DFT results

When Ru2TiGe in P63/mmc is calculated with r2SCAN+rVV10, the free path beyond which half of the heat is carried at 300 K by the Boltzmann equation in r2SCAN is 6.3 nm, the share of the heat-carrying phonons' scattering that is by four-phonon collisions at 300 K by the Boltzmann equation in r2SCAN is 13.8 % and the rise in the lattice thermal conductivity in r2SCAN with dispersion forces at 300 K with one isotope of each element is 1.0 %.

We ran r2SCAN on monoclinic Bi1 Gd3 O3 in No. 12 and found that its free path beyond which half of the heat is carried at 300 K by the Boltzmann equation in r2SCAN is 26.7 nm and its share of the heat-carrying phonons' scattering that is by four-phonon collisions at 300 K by the Boltzmann equation in r2SCAN is 9.5 %.

We ran r2SCAN on Cd2OTe in I-42d and found that its free path beyond which half of the heat is carried at 300 K by the Boltzmann equation in r2SCAN is 45.4 nm and its share of the heat-carrying phonons' scattering that is by four-phonon collisions at 300 K by the Boltzmann equation in r2SCAN is 16.0 %.

When Ca3CoN3 in P63/m is calculated with r2SCAN, the free path beyond which half of the heat is carried at 300 K by the Boltzmann equation in r2SCAN is 47.8 nm and the share of the heat-carrying phonons' scattering that is by four-phonon collisions at 300 K by the Boltzmann equation in r2SCAN is 4.0 %.

When hexagonal Mg3 S4 V1 in No. 194 is calculated with r2SCAN+rVV10, the free path beyond which half of the heat is carried at 300 K by the Boltzmann equation in r2SCAN is 16.7 nm and the share of the heat-carrying phonons' scattering that is by four-phonon collisions at 300 K by the Boltzmann equation in r2SCAN is 16.0 %.

We ran r2SCAN+rVV10 on orthorhombic As7 Ba11 In1 Sb2 in No. 45 and found that its free path beyond which half of the heat is carried at 300 K by the Boltzmann equation in r2SCAN is 28.2 nm and its share of the heat-carrying phonons' scattering that is by four-phonon collisions at 300 K by the Boltzmann equation in r2SCAN is 10.3 %.

When orthorhombic Au3 Cu3 Nb2 Se8 in No. 16 is calculated with r2SCAN, the free path beyond which half of the heat is carried at 300 K by the Boltzmann equation in r2SCAN is 85.9 nm, the mean lattice thermal conductivity with one isotope of each element at 300 K by the Boltzmann equation in r2SCAN is 1.05 W/(m K) and the share of the heat-carrying phonons' scattering that is by four-phonon collisions at 300 K by the Boltzmann equation in r2SCAN is 21.2 %.

We ran r2SCAN on CdMn5Al4As4Se6 in Pm and found that its free path beyond which half of the heat is carried at 300 K by the Boltzmann equation in r2SCAN is 139.7 nm and its share of the heat-carrying phonons' scattering that is by four-phonon collisions at 300 K by the Boltzmann equation in r2SCAN is 19.8 %.